Calculated properties

At the RPBE//r²SCAN+rVV10 level, the etch step (*Si)2(*SiCl)SiCl + HCl(g) → (*Si)2SiCl2 + *SiHCl (HCl breaking the Si-Si dimer bond; biaxially strained by -2%) on Si(100)-(2×1), with one Cl on each dimer atom (1.14 nm² cell) (remark: not checked against measurements) shows an adsorption energy before reaction (negative if bound) of 0.04 eV and a reaction energy (from the separated reactants to the product) of 1.11 eV.

At the RPBE//r²SCAN+rVV10 level, the etch step (*O)4Si + H2O(g) → (*O)3Si(OH) + *OH (H2O breaking the Si-O back bond) on bare α-quartz SiO2(0001), closed by siloxane bridges (1.44 nm² cell) (remark: not checked against measurements) shows an adsorption energy before reaction (negative if bound) of 0.03 eV, a reaction energy (from the separated reactants to the product) of 2.45 eV and a reaction energy (from the separated reactants to the product, at the best site found) of 2.29 eV.